tetragonal YOF: theory against experiment

Lattice constant c
- calculated, DFT (PBEsol): 5.422 Å
- calculated, DFT (r2SCAN): 5.45 Å
- calculated, hybrid DFT (HSE06): 5.455 Å
- measured: 5.431 Å (tetragonal, single crystal)
- measured: 5.43 Å (γ, tetragonal PbFCl type)
- measured: 5.442 Å (α, tetragonal)
- measured: 5.47 Å (γ, PbFCl type)

Lattice constant a
- calculated, DFT (r2SCAN): 3.833 Å
- calculated, hybrid DFT (HSE06): 3.831 Å
- calculated, DFT (PBEsol): 3.811 Å
- measured: 3.938 Å (γ, tetragonal, stabilised by excess fluoride)
- measured: 3.91 Å (γ, tetragonal PbFCl type)
- measured: 3.918 Å (α, tetragonal)